DFT results

DFT (r2SCAN) predicts that hexagonal CoSn₈ [P6̄2m] (remark: metallic, and in good metals electrons carry most of the heat) has a Pugh ratio (K/G) of 5.61, a v_l of 2.90 km s⁻¹, a transverse wave speed c_T of 1.10 km s⁻¹, an average sound velocity of 1.25 km s⁻¹, a Debye temperature of 127 K and a κ_min of 0.33 W m-1 K-1.